1. La4Ni3Sb8 (P-4m2), neutral Sb vacancy (site 3 of 4), 30-atom cell: DFT (r2SCAN) D(E) averaged from about 0.4 eV below to about 0.4 eV above E_F 0.637 states/eV per atom
2. Rh4Ta (I4/mmm): DFT-PBEsol atomic volume 14 Å³/atom
3. MoTa2Se4Te2 (P3m1), neutral Va_Se center (site 1 of 4), periodic cell with 36 atoms: r2SCAN+rVV10 average outward breathing displacement of the defect's nearest neighbours 0.240 Å, largest displacement magnitude among host-lattice atoms 0.572 Å
4. MnMgF4 (C2/c), (110) surface, 9.2 Å thick film: DFT (r2SCAN) surface energy σ 0.6 J m⁻²
5. GaMn2W (P4/mmm): PBEsol+DMFT largest lasting magnetic moment of any d shell in the paramagnetic regime 0.519 Bohr magnetons, maximum short-time (τ = 0) d-shell moment 1.983 Bohr magnetons, quasi-particle mass in units of the bare band mass 1.589
6. ZnPd2Y3 (P4/mmm): WC D(E) averaged from about 0.4 eV below to about 0.4 eV above E_F 0.714 states/eV per atom
7. Ba2BO3Br (P-3m1), Al_B center, substituted fraction x = 1/6: B1WC calculated widest gap in the density of states around E_F 4.766 eV, calculated HOMO-LUMO gap 4.766 eV
8. Nb2Mo2CN3 (P2/m): PET-MAD-S 1.6 (machine-learned potential) (remark: without LO-TO splitting) top zone-centre optical mode 667 cm-1
9. MnMgCs2F6 (P4/mmm): RS-DDH maximum local spin moment 4.671 Bohr magnetons
10. Tl2CaBr4 (C2/m): hybrid DFT (HSE06) unit-cell parameter a 14.59 Å, lattice parameter b 4.311 Å, cell parameter along the c axis 9.261 Å, crystal density 4.979 g/cm³, mean nearest-neighbour distance 3.005 Å, ∠(a, c) of the conventional cell 118.4 °
11. CrLiRb2I6 (P-3m1), (10-10) surface, 13.6 Å thick film: DFT (r2SCAN) conduction band minimum below the vacuum level 4.1 eV
12. RhLaSi2 (C2/c): hybrid DFT (HSE06) D(E) averaged from about 0.4 eV below to about 0.4 eV above E_F 0.410 states/eV per atom
13. USbBi (P4/nmm): DFT-PBEsol net magnetic moment μ 0.7 Bohr magnetons per atom
14. NiMgP (P4/nmm): DFT (LDA) (remark: doubtful: it includes the strain energy of another functional's geometry) formation energy from the elements -0.7 eV per atom
15. Nb4SiBi2 (I4/mcm), (101) surface, 11.1 Å film: DFT-PBEsol workfunction 4.0 eV
16. AuAgS2 (C2/m), (010) surface, 5.4 Å thick film: r2SCAN+SOC D(E) averaged from about 0.2 eV below to about 0.2 eV above E_F 0.761 states/eV per atom